Simulation summary

Cs2BaBr4 (I-42d) by TASK → calculated energy difference ΔE_g between the smallest direct and fundamental band gaps in TASK 0.08 eV
ordered Mg₀.₆Hg₀.₄Se (C2) by TASK → calculated energy difference ΔE_g between the smallest direct and fundamental band gaps in TASK 0.00 eV
Ba₃Sn₂O₇ (barium tin oxide) (I4/mmm) by TASK → calculated energy difference ΔE_g between the smallest direct and fundamental band gaps in TASK 0.32 eV
BaSr₂O₃ (barium strontium oxide) (P3̄m1) by TASK → calculated energy difference ΔE_g between the smallest direct and fundamental band gaps in TASK 0.00 eV